* Co3GeSc2 [P63/mmc], hydrogen in an interstitial position (H_{i}): r2SCAN binding energy of a single interstitial H atom 0.21 eV, volume change on inserting one H atom 3.3 Å³, ΔM_tot of the cell on adding one H atom 0.50 Bohr magnetons, net magnetic moment reduction caused by one added H atom -0.50 Bohr magnetons
* B6CLi [Cmce], hydrogen in an interstitial position (H_{i}): r2SCAN binding energy of a single interstitial H atom -1.70 eV, volume change on inserting one H atom 7.6 Å³, ΔM_tot of the cell on adding one H atom 1 Bohr magnetons